Calculated properties

tantalum mononitride (TaN) [P63/mmc]; GGA-PBE; lowest optical phonon at the zone centre (negative if imaginary) 114.8 cm⁻¹
Na4Mn3FeO8 [P2/m]; PBE+U; net magnetic moment 0.06 μB per atom
disilicon carbide (Si2C) [P3m1]; MACE-MPA-0 (machine-learned potential); volume 12.8 Å³ per atom
ZrNi6Si6 [P6/mmm]; MACE-MPA-0 (machine-learned potential); volume 12.2 Å³ per atom